Calculated properties

tetragonal BiSeO (I4/mmm, #139); HSE06; electron effective mass m*: 0.28 mₑ
orthorhombic Ba2Mg2Se3S (Pmm2, #25); r2SCAN; electron effective mass m*: 0.48 mₑ
trigonal strontium hexafluoroplumbate (P312, #149); rev-vdW-DF2; electron effective mass m*: 0.98 mₑ
hexagonal CsNaLa2O4 (P-6m2, #187); MS-PBEl; electron effective mass m*: 0.68 mₑ
monoclinic LiAuP2 (C2/m, #12); r2SCAN; electron effective mass m*: 0.21 mₑ
monoclinic Rb2LiTlI4 (P2/m, #10); PBEsol; electron effective mass m*: 0.50 mₑ
hexagonal sodium hexafluorohafnate (P-62m, #189); PBEsol; electron effective mass m*: 0.59 mₑ
tetragonal K2NaLiTe2 (P-4m2, #115); LDA; electron effective mass m*: 0.22 mₑ
cubic RbNaO (F-43m, #216); MVS; electron effective mass m*: 0.38 mₑ
rhombohedral Rb3LuCl6 (R-3, #148); HISS; electron effective mass m*: 0.46 mₑ
cubic ScPtP (F-43m, #216); LAK (remark: doubtful: the gap is so narrow that the bands may be inverted); electron effective mass m*: 0.04 mₑ
orthorhombic Al4AsSb3 (Amm2, #38); MS-PBEl; electron effective mass m*: 0.15 mₑ